When C₁₆H₁₆O₄S in P-1 is calculated with r2SCAN+rVV10, the m_e* is 29.00 m_e. We ran r2SCAN+rVV10 on AgCd₃Cl₈ in C2/m and found that its m_e* is 2.20 m_e.